formula & symmetry & system & theory & remark & work function [eV] \\
\hline
V8Ni & I4/mmm & (100) surface, 17.4 Å film & DFT (LDA) & doubtful: the cells may be in different spin or electronic states, so their differences needn't come from the stated change & 3.52 \\
vanadium silver sulfide V4AgS8 & I-4m2, no. 119 & (001) slab, t_film = 9.6 Å & hybrid DFT (HSE06) & doubtful & 6.34 \\
yttrium indium telluride Y5InTe4 & - & film with its surfaces parallel to the (001) planes, approximately 9 Å thick, indexed in the ordered unit cell, with Tl on the outermost In sites & DFT (LDA) & - & 3.49 \\
rutile CrO2 & - & (100) slab, t_film = 8.8 Å & rev-vdW-DF2+U & - & 7.01 \\
ScTiSi & - & (001) film, about 7 Å thick (on the ordered crystal's own axes), with Y for the outermost Sc & DFT (LDA) & - & 2.83 \\
titanium nickel germanide TiNiGe2 & P4/nmm, no. 129 & (100) slab, t_film = 7.4 Å & HSE03 & - & 4.36 \\
intermetallic Fe5Pt2PdNi2 & P4/mmm, no. 123 & (110) slab, t_film = 7.4 Å & DFT-PBEsol & - & 4.88 \\
intermetallic Pt4CuSn & C2/m, no. 12 & (100) slab, t_film = 8.8 Å & r2SCAN+SOC & - & 5.08 \\